First-principles data

cubic Co<sub>7</sub>Al [Fm-3m, No. 225] (uniaxially strained by -1.5% along [001]) was studied in r²SCAN, where its average volume per atom equals 11 A^3/atom.